{"compound": "TaAgS2", "space_group": "No. 194", "system": "(10-10) surface, 8.5 Å film", "method": "SevenNet-l3i5 (machine-learned potential)", "surface energy [J/m2]": 0.88}
{"compound": "Au5Ag4", "space_group": "No. 139", "system": "(100) surface, 17.3 Å film", "method": "GGA-PBEsol", "surface energy [J/m2]": 1.28}
{"compound": "W2MoVO8", "space_group": "No. 65", "system": "(010) surface, 10.2 Å film", "method": "GGA-PBEsol", "remark": "doubtful", "surface energy [J/m2]": 1.33}
{"compound": "Ba4PtAg2", "space_group": "No. 12", "system": "(110) surface, 9.0 Å film", "method": "MACE-MPA-0 (machine-learned potential)", "surface energy [J/m2]": 0.37}
{"compound": "Na3Tl2Br5", "space_group": "No. 12", "system": "(100) surface, 12.6 Å film", "method": "r2SCAN meta-GGA", "surface energy [J/m2]": 0.23}
{"compound": "MgCo4Ga3", "space_group": "R-3m", "system": "(11-20) surface, 8.1 Å film", "method": "GGA-PBEsol", "surface energy [J/m2]": 1.96}
{"compound": "Ti2Au3", "space_group": "No. 129", "system": "(100) surface, 6.7 Å film", "method": "MACE-MPA-0 (machine-learned potential)", "surface energy [J/m2]": 1.52}
{"compound": "ScZrIrAg", "space_group": "No. 216", "system": "(110) surface, 7.0 Å film", "method": "r2SCAN meta-GGA", "surface energy [J/m2]": 1.37}
{"compound": "HgZnO2", "space_group": "No. 122", "system": "(110) surface, 8.8 Å film", "method": "vdW-DF3-opt1", "remark": "doubtful: it includes the strain energy of another functional's geometry", "surface energy [J/m2]": 0.67}
{"compound": "MgCuP", "space_group": "No. 216", "system": "(110) surface, 6.1 Å film", "method": "HSE06 hybrid DFT", "surface energy [J/m2]": 0.82}
{"compound": "AgCd2GaSe4", "space_group": "No. 8", "system": "(010) surface, 8.4 Å film", "method": "GGA-PBEsol", "surface energy [J/m2]": 0.25}
{"compound": "Sc4Bi2O", "space_group": "No. 139", "system": "(100) surface, 4.3 Å film", "method": "HSE06 hybrid DFT", "remark": "doubtful: it includes the strain energy of another functional's geometry", "surface energy [J/m2]": 0.89}
{"compound": "Ta2MnRu", "space_group": "P4/mmm", "system": "(110) surface, 6.5 Å film", "method": "r2SCAN meta-GGA", "remark": "doubtful: it includes the strain energy of another functional's geometry", "surface energy [J/m2]": 2.71}
{"compound": "Gd2S3", "space_group": "Pnma", "system": "(001) surface, 15.1 Å film", "method": "GGA-PBEsol", "surface energy [J/m2]": 1.20}
{"compound": "Mg3RuRh2Sn3", "space_group": "No. 189", "system": "(10-10) surface, 13.0 Å film", "method": "HSE06 hybrid DFT", "remark": "doubtful: it includes the strain energy of another functional's geometry", "surface energy [J/m2]": 1.32}
{"compound": "CaRhSi", "space_group": "No. 129", "system": "(100) surface, 4.1 Å film", "method": "r2SCAN meta-GGA", "surface energy [J/m2]": 1.25}
{"compound": "MgYPd4Sn2", "space_group": "No. 166", "system": "(11-20) surface, 4.6 Å film", "method": "PET-OMAD-S (machine-learned potential)", "surface energy [J/m2]": 0.92}
{"compound": "Ti3Ir2NiIn2Al", "space_group": "Amm2", "system": "(010) surface, 12.6 Å film", "method": "GGA-PBEsol", "surface energy [J/m2]": 1.97}
{"compound": "Sr2YCu3O6", "space_group": "No. 123", "system": "(101) surface, 10.7 Å film", "method": "GGA-PBEsol", "surface energy [J/m2]": 0.90}
{"compound": "Ca2YAu3", "space_group": "No. 65", "system": "(010) surface, 7.6 Å film", "method": "HSE06 hybrid DFT", "remark": "doubtful: it includes the strain energy of another functional's geometry", "surface energy [J/m2]": 0.65}
{"compound": "La5AuSn2", "space_group": "No. 55", "system": "(100) surface, 12.1 Å film", "method": "r2SCAN meta-GGA", "surface energy [J/m2]": 0.83}
{"compound": "SrIn8", "space_group": "No. 139", "system": "(100) surface, 14.7 Å film", "method": "r2SCAN meta-GGA", "surface energy [J/m2]": 0.38}
{"compound": "Zr3SnN", "space_group": "No. 63", "system": "(100) surface, 6.9 Å film", "method": "vdW-DF2", "remark": "doubtful: it includes the strain energy of another functional's geometry", "surface energy [J/m2]": 1.49}
{"compound": "CaYPt2", "space_group": "P4/mmm", "system": "(110) surface, 4.9 Å film", "method": "HSE06 hybrid DFT", "remark": "doubtful: it includes the strain energy of another functional's geometry", "surface energy [J/m2]": 0.89}